Formula; System; Theory; Remark; Result
a-Ta₂O₅ (4.7 OH/nm²); "reaction O-H* + MoO2Cl2 → O-MoOCl2(OH)* at a full inhibitor layer of ethanol (bound by EtOH + OH* → C2H5O* + H2O; 4.7 per nm²), less one molecule per cell,, 1.27 nm² supercell"; r²SCAN+rVV10; "one patch of a glass that a learned potential made; the slab has a lower form"; "shorter of the two H-O distances involved in the reaction at the transition state 1.01 Å; TS H···O distance, longer reacting contact 1.61 Å; reacting Mo-O distance at the transition state 3.06 Å"
a-HfO₂ (6.7 OH/nm²); "reaction O-H* + Hf(OtBu)4 → O-Hf(OtBu)3* + tBuOH (Hf(OtBu)4 = tetrakis(tert-butoxo)hafnium) at a full inhibitor layer of butylphosphonic acid (bound by BuPO3H2 + OH* → PC4H10O3* + H2O; 3.3 per nm²), less one molecule per cell,, 1.19 nm² supercell"; r²SCAN+rVV10; "a surface atom is drawn up, over an unknown barrier; an unconfirmed saddle; one patch of a glass that a learned potential made"; "shorter of the two H-O distances involved in the reaction at the transition state 1.10 Å; TS H···O distance, longer reacting contact 1.35 Å; shorter of the two Hf-O distances involved in the reaction at the transition state 2.16 Å; TS Hf···O distance, longer reacting contact 2.22 Å"
bare Cu(111); "reaction [C4H9O3P]H* + RuO4 → [C4H9O3P]RuO3(OH)* at a full inhibitor layer of butylphosphonic acid (bound by BuPO3H2 → PC4H10O3* + ½ H2; 5.4 per nm²), less one molecule per cell,, 1.48 nm² cell"; r²SCAN+rVV10; "its electronic state is in doubt; the reference layer relaxed to a lower form"; "shorter of the two H-O distances involved in the reaction at the transition state 0.97 Å; TS H···O distance, longer reacting contact 2.37 Å; reacting Ru-O distance at the transition state 2.79 Å"
amorphous SiO2 with 4.1 OH per nm²; "reaction O-H* + RuO4 → O-RuO3(OH)* at a full inhibitor layer of 1,3-dimethylimidazol-2-ylidene (bound by IMe + H* → C5H9N2*; 0.7 per nm²), 1.45 nm² cell"; r²SCAN+rVV10; "one patch of a glass that a learned potential made; the slab has a lower form"; "shorter of the two H-O distances involved in the reaction at the transition state 1.10 Å; TS H···O distance, longer reacting contact 1.35 Å; reacting Ru-O distance at the transition state 2.22 Å"
amorphous Al2O3 with 7.2 OH per nm²; "reaction O-H* + AlMe2(OiPr) → O-AlMe2* + iPrOH (AlMe2(OiPr) = isopropoxodimethylaluminium) at a full inhibitor layer of acetic acid (bound by AcOH + OH* → C2H3O2* + H2O; 5.4 per nm²), 1.11 nm² cell"; r²SCAN+rVV10; "one patch of a glass that a learned potential made; the reference layer relaxed to a lower form; the slab has a lower form"; "shorter of the two H-O distances involved in the reaction at the transition state 1.22 Å; TS H···O distance, longer reacting contact 1.22 Å; shorter of the two Al-O distances involved in the reaction at the transition state 1.85 Å; TS Al···O distance, longer reacting contact 1.92 Å"
clean TiN(100) surface; "reaction [CO2]H* + RuO4 → [CO2]ORuO2(OH)* at a full inhibitor layer of HCOOH (bound by HCOOH → CHO2* + ½ H2; 5.6 per nm²), 1.78 nm² supercell"; r²SCAN+rVV10; its electronic state is in doubt; "reacting H-O distance at the transition state 1.38 Å; reacting C-O distance at the transition state 1.41 Å; reacting C-H distance at the transition state 1.27 Å"
amorphous Si₃N₄ surface with 4.3 NH₂ nm⁻² and 4.3 NH nm⁻²; "reaction N-H* + MoO2(acac)2 → N-MoO2(acac)* + Hacac (MoO2(acac)2 = bis(acetylacetonato)dioxomolybdenum) at a full inhibitor layer of acetic acid (bound by AcOH + NH2* → C2H3O2* + NH3; 4.3 per nm²), 1.16 nm² supercell"; r²SCAN+rVV10; "an unconfirmed saddle; one patch of a glass that a learned potential made; the slab has a lower form"; "reacting H-O distance at the transition state 1.20 Å; reacting Mo-N distance at the transition state 2.12 Å; reacting N-H distance at the transition state 1.33 Å; shorter of the two Mo-O distances involved in the reaction at the transition state 2.07 Å; TS Mo···O distance, longer reacting contact 3.57 Å"